Calculated properties

r2SCAN, harmonic predicts that Sc₂ZnN (Cmcm) (element: Zn) has a one-dimensional root-mean-square displacement of zinc at 298 K from r2SCAN of 0.099 Å.

r2SCAN, harmonic gives Nd₄Zn₃Ga (R3̄m) a one-dimensional root-mean-square displacement of zinc at 298 K from r2SCAN of 0.145 Å.